First-principles data

a-InGaZnO$_4$ at a low density of 5.53 g/cm³, In atom (bonded to 6 O; 2.64 Å from the defect) at an O vacancy holding two H (charge +2; as one H on metal and a hydroxyl; the missing O was bonded to 2 In, 1 Ga and 1 Zn; nearest metals Ga at 1.7 Å, Zn at 2.0 Å, In at 2.6 Å, In at 2.9 Å and Ga at 3.1 Å)
functional: LAK on r2SCAN geometries
remark: such values missed their lab check, which had only other elements; a learned potential made the glass
¹¹⁵In NQCC (C_Q): -451 MHz

amorphous In-Ga-Zn-O (In:Ga:Zn = 5:1:3), In atom (bonded to 6 O; 3.51 Å from the defect) at interstitial H (charge +1; as a hydroxyl; nearest metals In at 2.5 Å, In at 2.7 Å, Zn at 2.8 Å, In at 2.9 Å and In at 3.0 Å)
functional: LAK on r2SCAN geometries
remark: such values missed their lab check, which had only other elements; a learned potential made the glass
¹¹⁵In NQCC (C_Q): -174 MHz

amorphous In-Ga-Zn-O (In:Ga:Zn = 2:1:1), In atom (bonded to 5 O and 1 H; to 6 O without the defect; 2.01 Å from the defect) at an O vacancy holding one H (charge +1; as H on metal; the missing O was bonded to 1 In and 2 Ga; nearest metals Ga at 1.8 Å, In at 2.0 Å, Ga at 2.7 Å, Zn at 3.2 Å and In at 3.3 Å)
functional: HSE06 on r2SCAN geometries
remark: such values missed their lab check, which had only other elements; a learned potential made the glass
¹¹⁵In NQCC (C_Q): -341 MHz

amorphous In-Ga-Zn-O (In:Ga:Zn = 2:1:2), In atom (bonded to 6 O; to 5 O without the defect; 2.87 Å from the defect) at interstitial H (charge -1; as a hydroxyl; nearest metals Zn at 2.4 Å, In at 2.5 Å, Zn at 2.7 Å, Zn at 2.7 Å and In at 2.9 Å)
functional: HSE06 on r2SCAN geometries
remark: such values missed their lab check, which had only other elements; a learned potential made the glass; metals trap two of the electrons, and in HSE06 such forms are almost never as stable as charge +1; includes a lasting rearrangement of the glass; the sign means little, as η is near 1
¹¹⁵In NQCC (C_Q): -252 MHz

amorphous In-Ga-Zn-O (In:Ga:Zn = 10:1:1), In atom (bonded to 4 O and 1 H; to 5 O without the defect; 1.95 Å from the defect) at interstitial H (charge -1; as H on metal; nearest metals In at 1.9 Å, In at 1.9 Å, In at 2.4 Å, Zn at 2.7 Å and In at 3.0 Å)
functional: LAK on r2SCAN geometries
remark: such values missed their lab check, which had only other elements; a learned potential made the glass; usually not the lowest form at this charge
¹¹⁵In NQCC (C_Q): 298 MHz

amorphous In-Ga-Zn-O (In:Ga:Zn = 3:2:1), In atom (bonded to 5 O at 2.03 to 2.27 Å), quenched structure 2, no defects
functional: LAK on r2SCAN geometries
remark: such values missed their lab check, which had only other elements; a learned potential made the glass
¹¹⁵In NQCC (C_Q): 125 MHz

amorphous In-Ga-Zn-O (In:Ga:Zn = 4:2:3), In atom (bonded to 6 O at 2.11 to 2.34 Å), quenched structure 3, no defects
functional: DFT (r2SCAN)
remark: such values missed their lab check, which had only other elements; a learned potential made the glass
¹¹⁵In NQCC (C_Q): -226 MHz
electric field gradient asymmetry parameter: 0.66

amorphous In-Ga-Zn-O (In:Ga:Zn = 4:1:1), In atom (bonded to 5 O; to 6 O without the defect; 2.28 Å from the defect) at an O vacancy holding one H (charge +1; as H on metal; the missing O was bonded to 1 In and 2 Ga; nearest metals Ga at 1.8 Å, In at 2.3 Å, Ga at 2.7 Å, In at 3.6 Å and In at 3.6 Å)
functional: DFT (r2SCAN)
remark: such values missed their lab check, which had only other elements; a learned potential made the glass
¹¹⁵In NQCC (C_Q): 354 MHz
electric field gradient asymmetry parameter: 0.09